Calculated properties

When an oxygen adlayer on Ni(111) is calculated with HSE06 (our DFT code), the O adsorption energy at 1/4 ML is -2.23 eV, the O adsorption energy from 1/4 to 1/2 ML is -0.701 eV and the change in work function at 1/4 ML is 1.42 eV. When O* on the Pd monolayer of Pd/Rh/Ir(111) is calculated with the mean of r2SCAN and BEEF-vdW, the O adsorption energy at 1/4 ML is -0.988 eV, the change in work function at 1/4 ML is 0.79 eV and the energy of swapping the top two layers under oxygen is -0.11 eV/atom. We ran PET-MAD (a learned potential) on atomic oxygen on a -4.8% strained Pd(111) surface and found that its O adsorption energy at 1/4 ML is -1.91 eV, its O adsorption energy from 1/4 to 1/2 ML is -1.13 eV, its O adsorption energy from 1/2 to 1 ML is 0.603 eV and its upright O vibration at 1/4 ML is 499 cm⁻¹. When O* on the Ru(0001)-supported Pd monolayer with +0.8% applied strain is calculated with BEEF-vdW (VASP), the O adsorption energy at 1/4 ML is -0.739 eV, the O adsorption energy from 1/4 to 1/2 ML is 0.0608 eV, the O adsorption energy from 1/2 to 1 ML is 1.24 eV and the upright O vibration at 1/4 ML is 412 cm⁻¹. We ran r2SCAN (VASP, four layers) on O adsorbed on monolayer Co on Ir(111) and found that its O adsorption energy at 1/4 ML is -3.28 eV, its O adsorption energy from 1/4 to 1/2 ML is -2.70 eV and its O adsorption energy from 1/2 to 1 ML is -2.01 eV. We ran the mean of r2SCAN and BEEF-vdW on oxygen on a monolayer of W on W on Mo(110) at +2% strain and found that its O adsorption energy at 1/4 ML is -4.17 eV, its change in work function at 1/4 ML is -0.07 eV and its energy of swapping the top two layers under oxygen is 0.00 eV/atom. When atomic oxygen on a +2.7% strained Cu(111) surface is calculated with the mean of r2SCAN and BEEF-vdW, the O adsorption energy at 1/4 ML is -1.67 eV, the O adsorption energy from 1/4 to 1/2 ML is -0.455 eV, the O adsorption energy from 1/2 to 1 ML is 0.951 eV, the change in work function at 1/4 ML is 1.01 eV, the upright O vibration at 1/4 ML is 431 cm⁻¹ and the energy of swapping the top two layers under oxygen is 0.00 eV/atom. We ran PET-MAD (a learned potential) on O on W–Ir–W(110) under +4% strain and found that its O adsorption energy at 1/4 ML is -5.58 eV, its O adsorption energy from 1/4 to 1/2 ML is -5.59 eV, its O adsorption energy from 1/2 to 1 ML is -4.21 eV and its upright O vibration at 1/4 ML is 404 cm⁻¹.